When an Ir_{Ga} center in CuAu-type InGaAs2 (spin state with total moment 0 μB for defect charge +2 and 1 μB for defect charge +1) is calculated with hybrid DFT (HSE06) (remark: such values missed their lab check), the free-to-bound emission linewidth at 0 K (electron capture in charge state +2) is 0.11 eV.

When an O_{i} center in monoclinic hafnia (spin state with total moment 1 μB for defect charge -1 and 0 μB for defect charge -2) is calculated with DD-r2SCAN (remark: one charge is never the lowest (negative U); the host also self-traps holes; such values missed their lab check), the emission linewidth at 0 K for hole capture by the -2 charge state is 0.52 eV.